DFT results

r2SCAN with half a core hole run on indium gallium oxide (amorphous, 1 In per 1 Ga), O atom (neighbours Ga at 1.87 Å (which has 4 O), Ga at 1.91 Å (6 O), In at 2.06 Å (6 O)), undefected host, quenched structure no. 3, broadening width 1 eV, energies corrected to reproduce the experimental peak in ZnO (remark: such values missed their lab check; a learned potential made the glass) finished: O K-edge XANES onset energy at σ = 0.25 Mb = 532.16 eV, O K-edge XAS centroid (528–548 eV) = 539.43 eV, energy of the 1st of 3 peaks in the oxygen K-edge X-ray absorption spectrum = 535.3 eV, position of the 2nd of 3 oxygen K-edge absorption peaks = 539.2 eV, energy position of peak 3 of 3 in the O K-edge absorption spectrum = 542.4 eV
harmonic transition-state theory on rev-vdW-DF2 run on reaction Ta(N(CH3)2)4(NH)* → Ta(N(CH3)2)4* + NH* on N-terminated ε-TaN(10-11) (remark: this method missed its lab check on barriers; no saddle was found on the path) finished: log10(k1/s⁻¹), forward step, T = 200 °C = 7.8, log10(k1/s⁻¹), forward step, T = 300 °C = 8.8, log10(k1/s⁻¹), forward step, T = 400 °C = 9.4, log10 of the backward rate constant in site⁻¹ s⁻¹ at 300 °C and unit coverages = 6.3
HSE06//r2SCAN+rVV10 run on clean (10-10) surface of GaN following HCl adsorption to a coverage of 3.0 molecules/nm², 0.99 nm^2 surface supercell finished: E_vac(modified) − E_vac(unmodified), each relative to the potential deep in the slab = 1.22 eV
r2SCAN+rVV10 run on cluster of 3 Al atoms on adsorbate-free tetragonal W2N(001) isostructural with β-Mo2N, lowest-energy geometry found, no chemical reaction with the support (remark: this method missed its lab check; the program warned about an electronic state; the slab's magnetism may be an artefact; the surface is metastable, as it has a lower form) finished: energy gain per atom on clustering of isolated adatoms (positive if clustering is favorable) = 0.08 eV, energy required to detach a single atom from the cluster onto the bare surface as an isolated adatom = 0.35 eV, E/atom above the bulk metal = -0.84 eV, average binding energy per atom of the supported cluster, free-atom reference (positive = bound) = 4.58 eV